Calculated properties

BEEF-vdW gives Hf6Nb6SnSi3 [R-3, no. 148] (remark: doubtful: it includes the strain energy of another functional's geometry) a mixing enthalpy with respect to R-3 Hf3Nb3Si2 and R-3 Hf3Nb3Sn2 of 0.775 meV/atom.